Calculated properties

r²SCAN run on Ag4Si2TeSSe4 (Pmc21), 2 + 2 superlattice finished: median optical transition energy E_med = 4.642 eV
evGW0@r²SCAN run on Mg2SnGeO6 (Amm2), 2:2 superlattice finished: median optical transition energy E_med = 12.59 eV
G0W0+BSE run on Al2SeSBrCl (Pm), 1:1 superlattice finished: median optical transition energy E_med = 8.476 eV
r²SCAN run on Cd4S2SeTe (I-4) finished: median optical transition energy E_med = 5.348 eV
MVS run on ordered Sn0.5Ge0.5Se2 (P222_1), 2:2 superlattice finished: median optical transition energy E_med = 5.713 eV
r²SCAN run on LaLuK2F8 (P4/mmm), 1:1 superlattice finished: median optical transition energy E_med = 13.46 eV
r²SCAN run on Mg2ZnAs2 (P3m1) finished: median optical transition energy E_med = 4.047 eV
rSCAN run on lead(IV) sulfide (Pnnm) finished: median optical transition energy E_med = 3.969 eV
r²SCAN run on CeZrS4 (P4/nmm), 2:2 superlattice finished: median optical transition energy E_med = 2.804 eV
GGA-PBEsol run on ordered GeS0.5Te0.5 (Pm) finished: median optical transition energy E_med = 2.307 eV
r²SCANh run on ScAlN2 (Pmc21) finished: median optical transition energy E_med = 7.745 eV
DD-RSH-CAM run on ZrSnSi2O8 (I-4), 1:1 superlattice finished: median optical transition energy E_med = 13.07 eV
HSE run on Tl2Ag2SeS (P2_1/m), 2:2 superlattice finished: median optical transition energy E_med = 4.091 eV
HSE run on BaCaMg4Sb4 (Cmme), 2:2 superlattice finished: median optical transition energy E_med = 3.587 eV
DD-RSH-CAM run on Zr2HfGeO8 (I-4), 1:1 superlattice finished: median optical transition energy E_med = 11.68 eV
HSE run on CsScCdS3 (Cmcm) finished: median optical transition energy E_med = 6.666 eV